First-principles data

crystal & theory & remark & static dielectric constant \\
\hline
amorphous Ta38Ga37Ti25 oxide & r2SCAN meta-GGA & a learned potential made the glass & 16.045 \\
47.5B$_2$O$_3$–16.4Al$_2$O$_3$–19.7TiO$_2$–16.4SiO$_2$ glass (mol%) & r2SCAN meta-GGA & a learned potential made the glass & 5.362 \\
71.3SiO$_2$–14.9B$_2$O$_3$–13.8GeO$_2$ glass (mol%) & r2SCAN meta-GGA & a learned potential made the glass & 4.029 \\
Si$_{21}$In$_{11}$Te$_{68}$ glass & r2SCAN meta-GGA & a learned potential made the glass & 14.627 \\
amorphous Ga26Sb20Te54 & r2SCAN meta-GGA & a learned potential made the glass & 24.464 \\
amorphous Zn55In37Sn8 oxide & r2SCAN meta-GGA & a learned potential made the glass & 13.606 \\
26.6Ta$_2$O$_5$–46.8HfO$_2$–26.6SiO$_2$ glass (mol%) & r2SCAN meta-GGA & a learned potential made the glass & 12.713 \\
Al$_{0.55}$Hf$_{0.45}$O$_{1.171}$N$_{0.37}$ glass & r2SCAN meta-GGA & a learned potential made the glass & 14.875 \\
Si$_{0.61}$Al$_{0.24}$Ca$_{0.15}$O$_{1.346}$N$_{0.256}$ glass & r2SCAN meta-GGA & a learned potential made the glass & 6.695 \\
Hf$_{0.59}$Zr$_{0.41}$O$_{1.286}$N$_{0.476}$ glass & r2SCAN meta-GGA & a learned potential made the glass & 23.293 \\
88.7In$_2$O$_3$–11.3HfO$_2$ glass (mol%) & r2SCAN meta-GGA & a learned potential made the glass & 16.130 \\
Si$_{0.78}$Y$_{0.22}$O$_{0.374}$N$_{1.011}$ glass & r2SCAN meta-GGA & a learned potential made the glass & 11.376 \\
In$_{18}$As$_6$Te$_{58}$Se$_{18}$ glass & r2SCAN meta-GGA & a learned potential made the glass & 30.444 \\
61SnO$_2$–26GeO$_2$–13In$_2$O$_3$ glass (mol%) & r2SCAN meta-GGA & a learned potential made the glass & 12.925 \\
As$_{14}$Ge$_{11}$Se$_{48}$Te$_{27}$ glass & r2SCAN meta-GGA & a learned potential made the glass & 13.478 \\
amorphous Sn68Ga21Hf11 oxide & r2SCAN meta-GGA & a learned potential made the glass & 14.050 \\
As$_{47}$Ge$_{13}$Se$_{40}$ glass & r2SCAN meta-GGA & a learned potential made the glass & 11.927 \\
Sb$_{57}$S$_{43}$ glass & r2SCAN meta-GGA & a learned potential made the glass & 26.424 \\
37BaO–23PbO–40TeO$_2$ glass (mol%) & r2SCAN meta-GGA & a learned potential made the glass & 14.098 \\
amorphous As32Ge32Se36 & r2SCAN meta-GGA & a learned potential made the glass & 17.383 \\
37Al$_2$O$_3$–63CaO glass (mol%) & r2SCAN meta-GGA & a learned potential made the glass & 10.451 \\
Ge$_{18}$In$_{10}$S$_{64}$Te$_8$ glass & r2SCAN meta-GGA & a learned potential made the glass & 10.543 \\
amorphous Sn54Zn35In11 oxide & r2SCAN meta-GGA & a learned potential made the glass & 14.602 \\
41.9Al$_2$O$_3$–29.1La$_2$O$_3$–29.1BaO glass (mol%) & r2SCAN meta-GGA & a learned potential made the glass & 15.136 \\
44.7ZnO–37.6SnO$_2$–17.6In$_2$O$_3$ glass (mol%) & r2SCAN meta-GGA & a learned potential made the glass & 14.913 \\
63.8HfO$_2$–19.5SiO$_2$–8.1Al$_2$O$_3$–8.6TiO$_2$ glass (mol%) & r2SCAN meta-GGA & a learned potential made the glass & 14.416 \\
50.4Al$_2$O$_3$–40TiO$_2$–9.6La$_2$O$_3$ glass (mol%) & r2SCAN meta-GGA & a learned potential made the glass & 12.687 \\
51Nb$_2$O$_5$–49Ta$_2$O$_5$ glass (mol%) & r2SCAN meta-GGA & a learned potential made the glass & 22.280 \\
amorphous Zn61Sn19In11Ga9 oxide & r2SCAN meta-GGA & a learned potential made the glass & 12.897 \\
47.1Al$_2$O$_3$–35.3SiO$_2$–17.6ZrO$_2$ glass (mol%) & r2SCAN meta-GGA & a learned potential made the glass & 8.121 \\
amorphous Hf58La27Al15 oxide & r2SCAN meta-GGA & a learned potential made the glass & 19.182 \\
63Al$_2$O$_3$–27Li$_2$O–10B$_2$O$_3$ glass (mol%) & r2SCAN meta-GGA & a learned potential made the glass & 7.749 \\